Simulation summary

[r2SCAN meta-GGA] NbRuO4 (P-42_1m, No. 113), (001) surface, 11.5 Å thick film: work function = 4.66 eV
[r2SCAN+rVV10] WNiO4 (P2/c, No. 13), nickel-site palladium, Pd doping level: 25% (remark: not the ground state): net spin moment of the cell = 4 μB, largest spin moment on one atom = 1.673 μB
[r2SCAN meta-GGA] Cr2Ti2C3 (R-3m, No. 166) (remark: doubtful: the cell is unstable against strain in DFT): elastic constant C11 = 389.2 GPa, elastic constant C12 = 170.5 GPa, elastic constant C13 = 122.2 GPa, elastic constant C33 = 352.8 GPa, elastic constant C44 = -122.8 GPa
[SOGGA] WMoPt2 (P4/mmm), neutral Pt vacancy, 32-atom cell, from the pure elements (remark: doubtful: it includes the strain energy of another functional's geometry): formation energy = 3.53 eV
[r2SCAN meta-GGA] Fe2LaPN (Cmcm, No. 63): density of states within about 0.2 eV of the Fermi level = 0.655 states/eV per atom
[DFT (PBEsol)] AgNa2SbCl6 (R3, No. 146), silver-site manganese, 1 of 4 replaced: net spin moment of the cell = 4 μB, largest spin moment on one atom = 4.079 μB
[r2SCAN+rVV10] BaTiNiAs2 (I-4m2), (100) surface, 6.0 Å film: work function = 3.72 eV
[MS2] YPdAu4 (R3m), Pt substituting for Pd, 25% Pt: density of states within about 0.4 eV of the Fermi level = 0.417 states/eV per atom
[r2SCAN meta-GGA] Al8La3Sr (P3m1, No. 156), aluminum-site gallium (site 1 of 4), 1 of 24 replaced: density of states within about 0.4 eV of the Fermi level = 0.569 states/eV per atom
[rMS-RPBEl] LaPdSn2 (Cmcm), (001) surface, 9.3 Å film: density of states within about 0.2 eV of the Fermi level = 0.547 states/eV per atom
[DFT (PBEsol)] ordered In0.75Ga0.25N (R-3m, No. 166), (11-20) surface, 8.0 Å thick film: work function = 4.54 eV
[HSE06 hybrid DFT] AuLiH2 (R-3m, No. 166), (11-20) surface, 11.0 Å thick film: ionization potential = 5.21 eV